1. an O vacancy with added NH near the interface of orthorhombic HfO2(100) on amorphous SiO2, 0.7 Å into the orthorhombic HfO2 from interface 1: TASK (remark: one site in one model; a metastable level in HSE06; the passivant doesn't stay bonded at the defect; includes a wider rearrangement of the stack; its depth differs with its charge; the same calculation in HSE06 missed its lab check) Et − EV (+6/+5, o-HfO2) 1.09 eV, Et − EV (+5/+4, o-HfO2) 1.06 eV